Calculated properties

Ca2ZrPtO6 (calcium zirconium platinum oxide) in #12, on the lattice of Ca2TiPtO6; GGA-PBEsol; calculated band gap: 1.62 eV
SnGe3Te4 in #6, +3% biaxial strain in the (001) plane; DFT-LDA; energy relative to the unstrained cell: 11.50 meV/atom; mean in-plane stress, positive in tension: 2.194 GPa
AlGa2BAs4 in #6, -1.5% uniaxial strain along [100]; MACE-MPA-0 (machine-learned potential); volume: 21.0 Å³/atom
TaIrSi2 in Pmn21, -1.5% biaxial strain in the (001) plane; GGA-PBE; density of states within about 0.2 eV of the Fermi level: 0.386 states/eV per atom; energy relative to the unstrained cell: 6.674 meV/atom; mean in-plane stress, positive in tension: -5.005 GPa